Simulation summary

formula	case	functional	remark	result
amorphous InZnO_x (In/Zn = 1/2)	Zn atom (bonded to 4 O; 2.94 Å from the defect) at interstitial H (charge +1; as a hydroxyl; nearest metals Zn at 2.3 Å, Zn at 2.5 Å, Zn at 2.5 Å, In at 2.6 Å and Zn at 2.7 Å)	HSE06 on r2SCAN geometries	such values missed their lab check; a learned potential made the glass; the sign means little, as η is near 1	C_Q(⁶⁷Zn) 16.5 MHz
amorphous InZnO_x (In/Zn = 1/3)	Zn atom (bonded to 4 O; 3.71 Å from the defect) at an O vacancy holding one H (charge +1; as H on metal; the missing O was bonded to 4 Zn; nearest metals Zn at 1.9 Å, Zn at 2.0 Å, Zn at 2.1 Å, Zn at 2.7 Å and Zn at 3.4 Å)	r2SCAN meta-GGA	such values missed their lab check; a learned potential made the glass	C_Q(⁶⁷Zn) -23.9 MHz; quadrupolar asymmetry parameter ηQ 0.54
amorphous Ga-Zn oxide (Ga:Zn = 1:2)	Zn atom (bonded to 4 O; 2.49 Å from the defect) at interstitial H (charge +1; as a hydroxyl; nearest metals Zn at 2.4 Å, Ga at 2.4 Å, Zn at 2.5 Å, Zn at 2.7 Å and Ga at 2.9 Å)	r2SCAN meta-GGA	such values missed their lab check; a learned potential made the glass	C_Q(⁶⁷Zn) -43.9 MHz; quadrupolar asymmetry parameter ηQ 0.15
amorphous GaZnO_x (Ga/Zn = 1/1)	Zn atom (bonded to 4 O; 3.39 Å from the defect) at interstitial H (charge +1; as a hydroxyl; nearest metals Ga at 2.4 Å, Ga at 2.5 Å, Ga at 2.6 Å, Zn at 2.9 Å and Zn at 3.1 Å)	r2SCAN meta-GGA	such values missed their lab check; a learned potential made the glass; includes a lasting rearrangement of the glass	C_Q(⁶⁷Zn) -22.6 MHz; quadrupolar asymmetry parameter ηQ 0.64
amorphous GaZnO_x (Ga/Zn = 1/5)	Zn atom (bonded to 4 O; 3.74 Å from the defect) at an O vacancy (charge +2; the missing O was bonded to 4 Zn; nearest metals Zn at 2.1 Å, Zn at 2.4 Å, Zn at 2.5 Å, Zn at 2.5 Å and Zn at 3.0 Å)	HSE06 on r2SCAN geometries	such values missed their lab check; a learned potential made the glass	C_Q(⁶⁷Zn) 33.5 MHz
a-InGaZnO (In:Ga:Zn = 1:3:6)	Zn atom (bonded to 4 O at 1.91 to 2.50 Å), quenched structure 6, no defects	r2SCAN with semicore states	such values missed their lab check; a learned potential made the glass	C_Q(⁶⁷Zn) 37.6 MHz
amorphous InZnO_x (In/Zn = 1/5)	Zn atom (bonded to 4 O; 2.85 Å from the defect) at interstitial H (charge +1; as a hydroxyl; nearest metals Zn at 2.3 Å, Zn at 2.4 Å, Zn at 2.8 Å, Zn at 2.8 Å and Zn at 2.8 Å)	HSE06 on r2SCAN geometries	such values missed their lab check; a learned potential made the glass	C_Q(⁶⁷Zn) -16.9 MHz